DFT results

amorphous oxide of Ga and Zn in the atomic ratio 1:5, O atom (bonded to 4 Zn; 3.74 Å from the defect) (the higher in coupling of 2 such) at an O vacancy (charge 0; the missing O was bonded to 4 Zn; nearest metals Zn at 1.5 Å, Zn at 1.5 Å, Zn at 1.9 Å, Zn at 2.4 Å and Zn at 3.4 Å) by r2SCAN (remark: such values missed their lab check; a learned potential made the glass; the sign means little, as η is near 1) -> oxygen-17 quadrupolar coupling C_Q 0.78 MHz, EFG asymmetry parameter η 0.95
amorphous InGaZnO_x (In/Ga/Zn molar ratio 2/1/3), O atom (bonded to 4 In; 3.06 Å from the defect) at an O vacancy holding one H (charge -1; as H on metal; the missing O was bonded to 2 In and 2 Zn; nearest metals Zn at 1.7 Å, In at 1.8 Å, Zn at 2.0 Å, In at 2.4 Å and In at 3.5 Å) by r2SCAN (remark: such values missed their lab check; a learned potential made the glass; it may ionize in a larger cell; metals trap two of the electrons, and in HSE06 such forms are almost never as stable as charge +1) -> oxygen-17 quadrupolar coupling C_Q 1.57 MHz, EFG asymmetry parameter η 0.69